La-Sc-Pd-Zn compound LaScPd2Zn2 in P-3m1; DFT-r2SCAN; unscreened plasma frequency: 4.35 eV; RMS Fermi velocity: 4.35 ×10⁵ m/s; ρ_0λ product: 12.1 ×10⁻¹⁶ Ω m²; minimum plasma frequency: 3.53 eV; ħω_p (max): 4.71 eV; ρλ along the most favorable axis: 10.3 ×10⁻¹⁶ Ω m²
cesium sodium gadolinium antimonide (Cs2NaGdSb2) in Ibam; r2SCAN+rVV10 shifted to the HSE06 gap; static refractive index n(0): 2.54; optical permittivity ε_opt: 6.46; refractive index n (λ = 589 nm): 3.41; birefringence Δn at long wavelengths: 0.161; optical birefringence at 589 nm: 0.844; photon energy hν at the 1 per micron onset of direct absorption: 2.09 eV
Nb-Mn-Ni compound Nb2MnNi9 in P4/mmm; DFT-r2SCAN; net magnetization: 0.00 μ_B/atom
palladium gold tin antimonide (PdAuSnSb) in P3m1; DFT-r2SCAN; DOS at the Fermi level (SOC included): 0.38 per eV per atom
NaUP3O11 in P21/c; DFT-r2SCAN; calculated minimum direct band gap with spin-orbit coupling: 2.51 eV
Y-Mg-Al compound YMg4Al2 in Cmmm; DFT-r2SCAN; nearest-neighbour spacing d(Al–Al): 2.47 Å; distance between the nearest magnesium and aluminum atoms: 2.80 Å; distance between the nearest yttrium and aluminum atoms: 3.31 Å
Ti-Nb-Mo compound Ti2Nb5Mo4 in C2/m; DFT-r2SCAN; electron occupation of the 3d subshell per titanium atom: 2.8; mean energy of the filled titanium 3d states measured from the Fermi level: -1.35 eV; electron occupation of the 4d subshell per niobium atom: 4.2; mean energy of the filled niobium 4d states measured from the Fermi level: -1.92 eV; electron occupation of the 4d subshell per molybdenum atom: 5.3; mean energy of the filled molybdenum 4d states measured from the Fermi level: -1.85 eV
cesium rhodium hydride (Cs3Rh2H9) in P63/mmc; DFT-r2SCAN; electron effective mass for density of states calculations: 5.0 m0; effective density of states in the conduction band at room temperature: 2.8e+20 cm^-3; energy separation to the next conduction band: 0.16 eV; m_h: 21 m0; DOS effective mass m*_DOS (holes): 10 m0; effective density of states for holes at room temperature: 8.4e+20 cm^-3